First-principles data

## rhombohedral BaSrCuO₂Br (space group R3̄m), (2+2) SL
MACE-MPA-0+D3(BJ) (machine-learned potential) results
elastic constant C44: 13.66 GPa
Hill-averaged Poisson ratio: 0.350
isotropic aggregate V_P: 3.738 km/s
v_t (polycrystal): 1.797 km/s
Debye temperature from elastic constants: 207.9 K

## Nb2TiMoN4 (space group P-3m1), 1 + 1 superlattice
PW91 results
cell volume per atom: 10 Å3/atom